Simulation summary

compound & system & theory & result \\
\hline
Zn-doped wurtzite AlN with 18.8% cation substitution and compensating N vacancies on 6.25% of N sites & fully relaxed, single Al$_{39}$Zn$_9$N$_{45}$ SQS & r2SCAN+rVV10 & effective number of nearest neighbors of Al 3.9; mean interatomic distance from Al to its bonded neighbors 1.883 Å; effective number of nearest neighbors of Zn 3.2; mean interatomic distance from Zn to its bonded neighbors 1.969 Å; effective number of nearest neighbors of N 4.0; mean interatomic distance from N to its bonded neighbors 1.895 Å \\
zb-AlN:Ca,Hf with Ca on 4.17% and Hf on 4.17% of cation sites & fully relaxed, single Al$_{44}$Ca$_2$Hf$_2$N$_{48}$ SQS & r2SCAN+rVV10 & effective number of nearest neighbors of Al 4.0; mean interatomic distance from Al to its bonded neighbors 1.898 Å; effective number of nearest neighbors of Hf 4.0; mean interatomic distance from Hf to its bonded neighbors 2.032 Å; effective number of nearest neighbors of Ca 4.0; mean interatomic distance from Ca to its bonded neighbors 2.214 Å \\
Mg-Hf co-doped h-BN-like AlN (25% Mg, 25% Hf of cation sites), constrained to be planar & fully relaxed, single Al$_{24}$Mg$_{12}$Hf$_{12}$N$_{48}$ SQS & r2SCAN+rVV10 & effective number of nearest neighbors of Al 4.4; mean interatomic distance from Al to its bonded neighbors 1.973 Å; effective number of nearest neighbors of Mg 4.7; mean interatomic distance from Mg to its bonded neighbors 2.122 Å; effective number of nearest neighbors of Hf 4.7; mean interatomic distance from Hf to its bonded neighbors 2.090 Å \\
layered hexagonal AlN doped with 33.3 cat% In, held flat & +2% biaxial strain relative to the wurtzite phase's (0001) plane, one Al$_{32}$In$_{16}$N$_{48}$ SQS cell & r2SCAN+rVV10 & effective number of nearest neighbors of Al 3.5; mean interatomic distance from Al to its bonded neighbors 1.870 Å; effective number of nearest neighbors of In 3.9; mean interatomic distance from In to its bonded neighbors 2.094 Å; effective number of nearest neighbors of N 3.3; mean interatomic distance from N to its bonded neighbors 1.913 Å \\
wurtzite Al$_{0.67}$Sc$_{0.33}$N with 2.08% Y on the cation sublattice & fully relaxed, single Al$_{31}$Sc$_{16}$YN$_{48}$ SQS & r2SCAN+rVV10 & effective number of nearest neighbors of Al 4.0; mean interatomic distance from Al to its bonded neighbors 1.910 Å; effective number of nearest neighbors of Sc 4.0; mean interatomic distance from Sc to its bonded neighbors 2.076 Å; effective number of nearest neighbors of Y 3.9; mean interatomic distance from Y to its bonded neighbors 2.192 Å \\
wurtzite AlN with Y on 16.7% of the cation sites & (0001) film at -2% biaxial strain, one quasi-random Al40Y8N48 cell & r2SCAN+rVV10 & effective number of nearest neighbors of Al 4.0; mean interatomic distance from Al to its bonded neighbors 1.891 Å; effective number of nearest neighbors of Y 4.0; mean interatomic distance from Y to its bonded neighbors 2.188 Å; effective number of nearest neighbors of N 3.7; mean interatomic distance from N to its bonded neighbors 1.907 Å \\
wurtzite AlN with Zn on 16.7% of the cation sites and Zr on 16.7% of the cation sites & stress-free, one quasi-random Al32Zn8Zr8N48 cell & r2SCAN+rVV10 & effective number of nearest neighbors of Al 3.9; mean interatomic distance from Al to its bonded neighbors 1.899 Å; effective number of nearest neighbors of Zn 3.9; mean interatomic distance from Zn to its bonded neighbors 2.037 Å; effective number of nearest neighbors of Zr 4.0; mean interatomic distance from Zr to its bonded neighbors 2.064 Å \\
Mg-Ta co-doped h-BN-like AlN (25% Mg, 12.5% Ta of cation sites), constrained to be planar & -1% biaxial strain relative to the wurtzite phase's (0001) plane, one Al$_{30}$Mg$_{12}$Ta$_6$N$_{48}$ SQS cell & r2SCAN+rVV10 & effective number of nearest neighbors of Al 3.6; mean interatomic distance from Al to its bonded neighbors 1.831 Å; effective number of nearest neighbors of Ta 4.0; mean interatomic distance from Ta to its bonded neighbors 1.938 Å; effective number of nearest neighbors of Mg 3.7; mean interatomic distance from Mg to its bonded neighbors 1.955 Å \\